First-principles data

formula; system; theory; remark; result
a free-standing (011) film of 8 cation layers cut from monoclinic (P21/c) Hf0.5Zr0.5O2; Hf and Zr in alternate planes, 1×2 cell, bare; one-shot HSE06 on r²SCAN+rVV10 orbitals and geometries; "not checked against measurements; the k-mesh can miss a band edge"; "E_vac − E_VBM averaged over both surfaces 7.05 eV; electron affinity referenced to the mean vacuum level of the two surfaces 1.65 eV; theoretical VBM–CBM gap (counting any surface states) 5.40 eV"
free-standing ZrO₂ slab (parent phase: monoclinic P21/c, orientation: (011), cation layers: 8); at +3% biaxial strain, bare; one-shot HSE06 on r²SCAN+rVV10 orbitals and geometries; "this method missed its lab check; the k-mesh can miss a band edge"; E_vac − E_VBM(bulk) averaged over both surfaces 6.92 eV
unsupported 6-cation-layer (001) slab cleaved from ferroelectric o-HfO₂ (Pca21); polar axis c, with 4 H2O taken up on each face and 1 × (H⁺ taken off on the positive face and H⁺ added on the negative face) per 26 Å² cell; one-shot HSE06 on r²SCAN+rVV10 orbitals and geometries; "this method missed its lab check; some molecules are loosely bound and turn easily; sensitive to the arrangement of H; the k-mesh can miss a band edge"; "E_vac − E_VBM(bulk) at the positive polar surface 7.38 eV; depth of the bulk valence band maximum below the vacuum level of the negative polar face 7.42 eV"
freestanding (100)-oriented rutile SnO₂ (P42/mnm) film 3 cation layers thick; bare; r²SCAN+rVV10; "the same calculation in HSE06 missed its lab check; the k-mesh can miss a band edge"; E_vac − E_VBM(bulk) averaged over both surfaces 8.27 eV
a free-standing (101) film of 6 cation layers cut from rutile (P42/mnm) TiO2; bare; HSE06 on r²SCAN+rVV10 geometries; "this method missed its lab check; the k-mesh can miss a band edge"; E_vac − E_VBM(bulk) averaged over both surfaces 7.60 eV
a free-standing (100) film of 6 cation layers cut from body-centred tetragonal (P42/mnm) GaN; indexed on a 5.5 × 5.5 × 3.2 Å cell, bare; one-shot HSE06 on r²SCAN+rVV10 orbitals and geometries; "this method missed its lab check; the k-mesh can miss a band edge"; E_vac − E_VBM(bulk) averaged over both surfaces 6.48 eV
a free-standing (01-12) film of 8 cation layers cut from α (corundum, R-3c) Al2O3; indexed on a 4.8 × 4.8 × 13.0 Å cell, with 1 H2O taken up on each face per 24 Å² cell; one-shot HSE06 on r²SCAN+rVV10 orbitals and geometries; "this method missed its lab check; sensitive to the arrangement of H; the k-mesh can miss a band edge"; E_vac − E_VBM(bulk) averaged over both surfaces 7.86 eV
free-standing (110) film of 8 cation layers cut from zinc blende (F-43m) ZnO; indexed on a 4.5 × 4.5 × 4.5 Å cell, bare; HSE06 on r²SCAN+rVV10 geometries; "not checked against measurements; the k-mesh can miss a band edge"; "E_vac − E_VBM averaged over both surfaces 6.92 eV; electron affinity referenced to the mean vacuum level of the two surfaces 4.28 eV; theoretical VBM–CBM gap (counting any surface states) 2.64 eV"
free-standing fluorite (Fm-3m) CeO₂(110) slab with 8 cation layers; in-plane lattice relaxed, with areas as cut, bare; HSE06 on r²SCAN+rVV10 geometries; "not checked against measurements; the k-mesh can miss a band edge"; "E_vac − E_VBM averaged over both surfaces 5.80 eV; electron affinity referenced to the mean vacuum level of the two surfaces 2.63 eV; theoretical VBM–CBM gap (counting any surface states) 3.17 eV"
unsupported (210) nanosheet of 16 cation layers taken from cubic rock-salt MgO (Fm-3m); 2×1 cell, with 4 H2O taken up on each face per 39 Å² cell; one-shot HSE06 on r²SCAN+rVV10 orbitals and geometries; "this method missed its lab check; sensitive to the arrangement of H; the k-mesh can miss a band edge"; E_vac − E_VBM(bulk) averaged over both surfaces 4.91 eV
freestanding Ga₂O₃ membrane with (001) faces and 6 cation layers, taken from the β polymorph (C2/m); indexed on a 12.2 × 3.0 × 5.8 Å cell, 2×1 cell, with 1 × (O replaced by 2 F) on each face per 37 Å² cell; r²SCAN+rVV10; "not checked against measurements; the k-mesh can miss a band edge"; "E_vac − E_VBM averaged over both surfaces 7.49 eV; electron affinity referenced to the mean vacuum level of the two surfaces 5.53 eV; theoretical VBM–CBM gap (counting any surface states) 1.96 eV"